formula, symmetry, case, method, result, measured
Cl₇CsNb₂, Fdd2, -, r2SCAN+rVV10, calculated E_gap 0.5 eV, -
CuGaI₄, I-4, -, HSE06, calculated Eg^dir 2.97 eV, -
CoLaO₄Sr, P4/nmm, -, r2SCAN+U, formation energy from the elements -2.7 eV/atom, -
CaF₆Po, Fm-3m, -, HSE06, atomic volume 21 A^3/atom, -
Mg7O6(OH)2, I4/mmm, -, r²SCAN, G-modulus 99 GPa; tensile modulus 240 GPa, -
MnO₄Te, I4₁md, -, r2SCAN+U, degree of spin polarisation of a current flowing in the best direction 0.0 %; largest altermagnetic band splitting 0.00 eV; mean altermagnetic band splitting 0.000 eV; stabilization energy of the best altermagnetic state over the best non-altermagnetic state -62.0 meV per magnetic atom, -
Na₂Se₂ (sodium diselenide), P6₃/mmc, -, AFQMC on cohesion (against r2SCAN), cohesive energy correction ΔE_coh from AFQMC 0.03 eV/atom, -
double perovskite BiBr₆Cs₂In, Fm-3m, -, r²SCAN, mass per unit volume 4.31 g/cm³; formation energy with respect to competing phases 52 meV/atom; cohesive energy (E_coh) 2.75 eV/atom, -
Mn₂O₉Zn₇, Cm, -, r2SCAN+U, maximum atomic magnetic moment μ_max 4.03 Bohr magnetons; magnetisation μ0M 0.00 T; energy of the lowest non-ferromagnetic order relative to the ferromagnetic state -18 meV per magnetic atom, -
BaO₅SrW, P2₁/m, -, r²SCAN, bulk elastic modulus 47 GPa, -
U3B2C, P3m1, -, r²SCAN, atomic volume 14 A^3/atom, -
BeCu₂Si₃Y₂, Amm2, -, r²SCAN, net magnetization 0.0 μ_B/atom, -
PaRbSe₃, I4/mcm, -, r2SCAN+rVV10, net magnetization 0.0 μ_B/atom, -
Cl₆CuRb₂Rh, P-3m1, -, HSEsol, formation energy from the elements -1.4 eV/atom, -
HfNi₂Si₄, Cmcm, -, r²SCAN, net magnetization 0.0 μ_B/atom, -
HfLuO₆Ta, P-6, -, HSE06, calculated E_gap 4.0 eV, -
SrLaTcN4, P21, -, "HSE06, on the structure from r2SCAN+rVV10", HSE06 electronic dielectric constant 5.12, -
CLu₃Si, Pm-3m, -, r²SCAN, bulk elastic modulus 100 GPa, -
HMnNiO₃, Cmc2₁, -, "PBEsol+DMFT at 600 K, paramagnetic", largest equal-time local moment ⟨m_z²⟩^(1/2) from dynamical mean-field theory (DMFT) 3.99 Bohr magnetons; maximum single-axis long-lived local moment of the paramagnetic phase from DMFT 3.9 Bohr magnetons; DMFT band gap in the paramagnetic phase 2.5 eV, -
LiNi₃O₈Si₂, C2/m, -, HSE06, formation energy from the elements -2.0 eV/atom, -
CrGaO₆Sb, P4₂nm, "double counting: following, kelvin: 600", "PBEsol+DMFT at 600 K, paramagnetic", DMFT band gap in the paramagnetic phase 0.4 eV; maximum single-axis long-lived local moment of the paramagnetic phase from DMFT 2.0 Bohr magnetons; largest equal-time local moment ⟨m_z²⟩^(1/2) from dynamical mean-field theory (DMFT) 2.33 Bohr magnetons, -
AlFe₂IrNi, I4mm, -, r²SCAN, calculated E_gap 0.0 eV, -
WO₃ (tungsten trioxide), I23, -, r2SCAN+rVV10, calculated E_gap 2.2 eV, WO3 (P21/c): band gap = 2.8 eV (n-type)
tetragonal silver tantalate, -, -, r2SCANh, net magnetization 0.0 μ_B/atom, -